* HfSSe (R3m): PBE (remark: doubtful: differences from other cells or methods may come from unequal k-meshes, smearings or other settings) modulus of rigidity (Hill average) 26.70 GPa, Young's modulus E in the Hill approximation 65.44 GPa, C11 80.46 GPa, C12 22.23 GPa, C13 17.39 GPa, C33 82.58 GPa
* YScAs2 (P4/mmm): MACE-MPA-0 (machine-learned potential) modulus of rigidity (Hill average) 51.22 GPa, Young's modulus E in the Hill approximation 126.3 GPa, C11 144.0 GPa, C12 59.56 GPa, C13 31.12 GPa, C33 179.7 GPa